Simulation summary

When tetragonal Ca2ZrS2Se2 (space group I4/mmm, tetragonal) is calculated with PET-OMat-S (machine-learned potential), the E_f is -1.61 eV per atom.

We ran r2SCAN-L on rhombohedral Lu2GeSe (space group R-3m, rhombohedral) and found that its E_f is -1.40 eV per atom.

We ran RPA@r2SCAN on NaLa2TlS4 (space group P2/m) and found that its E_f is -1.91 eV per atom.

We ran LDA on hexagonal potassium tin arsenide (KSnAs) (space group P6_3mc, hexagonal) and found that its E_f is -0.42 eV per atom.